Computed values

With HSE06 on r2SCAN+rVV10 geometries, we obtain for a free-standing (100) film of 8 cation layers cut from tetragonal (P42/nmc) HfO2 (indexed on a 3.6 × 3.6 × 5.2 Å cell, at -3% biaxial strain, bare) (remark: not checked against measurements; the film left that phase as it relaxed, and what it became depends on the search; the k-mesh can miss a band edge) a VBM depth below the mean vacuum level of the two faces of 6.79 eV, an electron affinity referenced to the mean vacuum level of the two surfaces of 1.96 eV and a calculated energy band gap (counting any surface states) of 4.83 eV.

Calculations on a polar o-phase (Pca21) ZrO2 (001) film with 6 layers of metal ions and vacuum on both sides (polar axis ∥ c, 1 (O → 2 F)/27 Å² on each face, +/− faces defined by as-cut P) with one-shot HSE06 on r2SCAN+rVV10 orbitals and geometries (remark: not checked against measurements; the film left that phase as it relaxed, and what it became depends on the search; the k-mesh can miss a band edge) yield an ionization potential of the positively poled surface of 8.91 eV, an ionisation energy I of the surface with negative bound charge of 8.91 eV, an electron affinity E_vac − EC on the side with positive bound polarization charge of 3.46 eV, an electron affinity E_vac − EC on the side with negative bound polarization charge of 3.47 eV and a calculated energy band gap (counting any surface states) of 5.44 eV.

With r2SCAN+rVV10, we obtain for a polar o-phase (Pca21) Hf0.5Zr0.5O2 (001) film with 2 layers of metal ions and vacuum on both sides (c-axis polarization, plane-by-plane Hf/Zr alternation, 1 extra F⁻ on the + surface and as many F in place of O on the − surface per 26 Å² cell) (remark: the same calculation in HSE06 missed its lab check; it may have no barrier to the lower form; only metastable; the k-mesh can miss a band edge) an ionization energy from the bulk VBM at the positive polar surface of 7.77 eV and an ionisation potential from the bulk valence band maximum at the negatively polarised face of 7.74 eV.